{"compound": "SrLaMgTaO₆", "space_group": "Pc", "method": "hybrid DFT (HSE06)", "calculated minimum direct band gap [eV]": 5.83}
{"compound": "Ta6Ga5", "space_group": "P63/mmc", "method": "r2SCAN, with independent particles", "film k at 193 nm": 2.35, "film refractive index at 193 nm": 2.16, "film thickness required to reach an optical density of 3 at 193 nm [nm]": 44}
{"compound": "Y₂Ge", "space_group": "P-62m", "method": "r2SCAN+rVV10", "shear modulus of elasticity [GPa]": 45, "Young modulus [GPa]": 111}
{"compound": "BaHfSi₃O₉", "space_group": "P-6c2", "method": "DFT (r2SCAN)", "density [g/cc]": 4.54, "energy above the convex hull of competing phases [meV atom⁻¹]": -20, "E_coh [eV per atom]": 6.74}
{"compound": "CoTaTe₅", "space_group": "Cmcm", "method": "r2SCAN+rVV10, from the Fermi surface", "average unscreened plasma frequency [eV]": 2.85}
{"compound": "NaScSnO₄", "space_group": "Pmc2₁", "method": "hybrid DFT (HSE06)", "lattice thermal conductivity along the most conductive direction at room temperature from the Boltzmann transport equation with HSE06 [W/(m·K)]": 11.96}
{"compound": "stannite-type Cu₂ZnGeSe₄", "method": "hybrid DFT (HSE06)", "formation energy [eV per atom]": -0.49}
{"compound": "AlSnO3", "space_group": "P-31m", "method": "hybrid DFT (HSE06)", "calculated E_gap [eV]": 3.47}
{"compound": "VSeCl", "space_group": "I-4m2", "method": "DFT (r2SCAN)", "net magnetic moment μ [Bohr magnetons per atom]": 0.67}
{"compound": "ordered Y₂Te₀.₅S₂.₅", "space_group": "C2/m", "method": "DFT (r2SCAN)", "highest principal lattice thermal conductivity (LTC) at room temperature from an r2SCAN phonon BTE calculation [W/(m·K)]": 6.11}
{"compound": "Ta₄CN", "space_group": "C2/m", "system": "(111) surface plane", "method": "learned potential, on a structure that it relaxed and DFT didn't", "ΔE_H* (MLFF energy and relaxation, not DFT-relaxed) [eV]": -1.09}
{"compound": "FeHfI₆", "space_group": "P-31c", "method": "Boltzmann equation in r2SCAN+rVV10", "average relative linewidth ⟨Γ/ω⟩ at room temperature from the r2SCAN phonon Boltzmann equation [%]": 14.12}
{"compound": "BaFeF₄", "space_group": "Cmc2₁", "method": "r2SCAN+U", "net magnetic moment μ [Bohr magnetons per atom]": 0.00}
{"compound": "La2MgGeO6", "space_group": "P21/c", "method": "DFT (PBEsol)", "formation energy [eV per atom]": -2.93}
{"compound": "La₅In₂Te₂", "space_group": "Cmce", "method": "r2SCAN+rVV10", "imaginary part of the interband dielectric function averaged over 800–2500 nm": 24.6, "average 700–1350 nm optical absorption per particle volume for a small spherical nanoparticle in water [μm² per μm³]": 7.1, "average 400–700 nm optical absorption per particle volume for a small spherical nanoparticle in water [μm² per μm³]": 22.3}
{"compound": "Zn4Te3S", "space_group": "Pmn21", "method": "DFT (r2SCAN)", "bulk modulus K [GPa]": 55}
{"compound": "Ca2Au6Si3", "space_group": "R-3c", "system": "(11-20) surface", "method": "DFT (r2SCAN)", "surface energy per unit area [J m-2]": 0.82}
{"compound": "Y₇Pt₃", "space_group": "P6₃mc", "method": "DFT (r2SCAN)", "largest atomic magnetic moment [μB]": 0.21, "magnetic polarization J [T]": 0.11, "abs((N_↑ − N_↓)/(N_↑ + N_↓)) at EF [%]": 24}
{"compound": "SnGe₂O₆", "space_group": "C2/c", "method": "r2SCAN+rVV10", "shear modulus of elasticity [GPa]": 50, "Young modulus [GPa]": 120}
{"compound": "Ti₃AlO", "space_group": "Cmcm", "method": "DFT (r2SCAN)", "median-to-maximum ratio of the plasma frequencies along the three principal axes": 0.65, "solar absorptance of a flat surface [%]": 45, "light transmittance τv of a layer of thickness 10 nm under daylight illumination [%]": 23, "−Re(ε)/Im(ε) at a wavelength of 633 nm": 0.00, "633 nm reflectivity [%]": 52, "ΔR between polarizations at 633 nm [points]": 5}
{"compound": "Nb₅Ir", "space_group": "Cmmm", "method": "DFT (r2SCAN)", "volume per atom [Å³ per atom]": 17.2}
{"compound": "Na2Sb4O7", "space_group": "C2/c", "method": "r2SCANh", "electronic contribution to the dielectric constant": 3.60, "frequency of the lowest-lying optic mode at the zone centre [cm^-1]": 40, "frequency of the highest optical mode at the Γ point (LO–TO splitting included) [cm^-1]": 748}
{"compound": "NdZnGa₃", "space_group": "I-4m2", "method": "DFT (r2SCAN)", "formation energy [eV per atom]": -0.54}
{"compound": "Sc₂Ni₂Tl", "space_group": "Cmmm", "method": "Meep, on r2SCAN", "wire-grid PER at 365 nm [dB]": 30.1, "365 nm transmittance as a wire-grid polarizer [%]": 66}
{"compound": "CeSiO4", "space_group": "I41/amd", "method": "BSE on r2SCAN", "linear dichroism in O K-edge XAS [Mb]": 0.566, "redshift of the first oxygen K-edge peak from the conduction band onset by the Bethe-Salpeter equation [eV]": 1.2}
{"compound": "ilmenite-type CuVO₃", "space_group": "R-3", "system": "temperature: 300", "method": "DFT (PBEsol)", "c-axis lattice thermal conductivity at room temperature (BTE, PBEsol) [W/(m·K)]": 2.43}
{"compound": "Y₃C₂", "space_group": "P-3m1", "method": "optB86b-vdW", "net magnetic moment μ [Bohr magnetons per atom]": 0.00}
{"compound": "CdIn₄P₄S", "space_group": "R3m", "method": "hybrid DFT (HSE06)", "HSE06 conduction-band complexity factor": 0.9, "me* (HSE06, lightest direction) [mₑ]": 0.11, "HSE06 electron effective mass along the heaviest direction [mₑ]": 0.11, "minimum same-k energy spacing from the lowest conduction band to the next near the conduction band minimum in HSE06 [eV]": 0.66, "assured Fermi surface complexity factor for electrons from HSE06": 0.9, "assured DOS mass md* for electrons from HSE06 [mₑ]": 0.10}
{"compound": "Y2Rh3In5", "space_group": "Cmc21", "method": "r2SCAN with the coupling to phonons", "linear specific heat coefficient γel (r2SCAN, incl. any SOC correction) [mJ/(mol K²)]": 18.64}
{"compound": "BaGa₂SiS₆", "space_group": "P1", "method": "r2SCAN with independent particles and HSE06's gap", "Vd": 20.1, "variation of the optical absorption onset with polarisation [eV]": 0.20, "ion-clamped dielectric constant within the independent-particle approximation (IPA)": 5.17, "photovoltaic efficiency limit for an absorber thickness of 500 nm [%]": 0.0, "α at λ = 589 nm [per μm]": 0.00}
{"compound": "Pb₂Bi₂Se₅", "space_group": "P-3m1", "method": "hybrid DFT (HSE06)", "calculated minimum direct band gap [eV]": 0.92, "calculated band gap in the presence of spin-orbit coupling [eV]": 0.28}
{"compound": "Ag2HgGeSe3S", "space_group": "P1", "method": "r2SCANh", "volume per atom [Å³ per atom]": 25.3}